DFT results

DFT-r2SCAN gives tetragonal TaNb₆ in #139 an average DOS within approximately ±0.2 eV of the Fermi level of 1.473 states/eV per atom.
DFT-PBEsol predicts that L12 NiPt3 in Pm-3m has an atomic volume of 14.0 Å^3/atom.
DFT-r2SCAN predicts that orthorhombic dicobalt nitride in #60 has an average DOS within approximately ±0.4 eV of the Fermi level of 0.939 states/eV per atom.
r2SCANh predicts that trigonal MgCdZn₄Se₆ in #156 (-1.5% [11̄00] uniaxial strain) has a calculated E_gap of 2.01 eV.
DFT-r2SCAN gives tetragonal FeCo₅Al₄ in #123 (P = 5 GPa) an atomic volume of 11.1 Å^3/atom.
DFT-PBEsol gives orthorhombic GaInPAs in #17 an atomic volume of 23.9 Å^3/atom.
PET-MAD-S 1.6+D3(BJ) (machine-learned potential) gives monoclinic Bi₆Se₄S₂Te₃ in #12 (remark: without LO-TO splitting) a highest Γ-point phonon frequency of 223 cm-1.
DFT-r2SCAN gives TiNb4 in C2/m a calculated E_gap of 0.00 eV.
DFT-r2SCAN gives LuMoO4 in I41/amd an average DOS within approximately ±0.4 eV of the Fermi level of 0.355 states/eV per atom, a DOS spin polarization near E_F of 94.98 % and a maximum local spin moment of 0.742 μB.
DFT-HSE06 predicts that orthorhombic Nb₄W₂Si₃Ge in #71 (remark: doubtful: it includes the strain energy of another functional's geometry) has a ΔE vs. Amm2 order of -0.514 meV per atom.
rSCAN predicts that tetragonal Cs₂MgPbP₂ in #115 (remark: doubtful: it includes the strain energy of another functional's geometry) has a formation enthalpy of -0.40 eV/atom.
DFT-PBEsol predicts that corundum-type Mg₄Ta₂O₉ in #165 (ε_biax = +2% in the (112̄0) plane, all other strains zero) has a CBM effective mass of 1.19 mₑ.